{"formula": "tetragonal As4 S4 Si1", "sg": "I-4", "xc": "r²SCAN+rVV10", "D_calc [g/cm³]": 3.39, "formation energy with respect to competing phases [meV per atom]": 74, "cohesive energy (E_coh) [eV/atom]": 3.51}
{"formula": "monoclinic Ga1 Ge1 Ir1", "sg": "C2/m", "xc": "r2SCAN", "D_calc [g/cm³]": 11.45, "formation energy with respect to competing phases [meV per atom]": 48, "cohesive energy (E_coh) [eV/atom]": 4.98, "total DOS at the Fermi energy [per eV per atom]": 0.308}